Simulation summary

Calculations on a nearest-neighbor Te_Si–Sb_Si pair in Si (S = 1/2 center, net charge 0, symmetry ~C3v) with r2SCAN on HSE06 geometries (remark: the cell is far too small for this state) yield a net unpaired spin on all antimony atoms combined of 0.01 electrons, a net unpaired spin on all silicon atoms combined of 0.97 electrons and a net unpaired spin on all tellurium atoms combined of 0.02 electrons.